Task: estimate the HISS result for V_O near the SiO2/Si3N4 interface (4.1 Å from interface 2 in a-SiO2, coordinated by 2 Si) (remark: one site in one model; not converged with the cell's size; the same calculation in HSE06 missed its lab check).
Answer: transition level above valence band of amorphous Si3N4 (+2/+1) 1.85 eV and transition level above valence band of amorphous Si3N4 (+1/-1) 2.45 eV